DFT results

Task: estimate the rev-vdW-DF2 result for the reaction CH3CH(CH3)OH* → CH3CH(CH2)OH* + H* on Ir(111) precovered with 11.6 F per nm² (1.03 nm² cell) (remark: this method missed its lab check on clean surfaces' barriers; any barrier to entering the layer is left out).
Answer: transition-state level on the energy profile, with the gas-phase reactant as zero -1.81 eV

Q: What does RPBE//rev-vdW-DF2 give for the reaction SiH2I2* → SiHI2* + H* on Si-terminated PtSi(011) (axes b < a < c) (remark: the barrier may be too low, as DFT didn't follow the whole path)?
A: The transition-state level on the energy profile, with the gas-phase reactant as zero is 0.76 eV.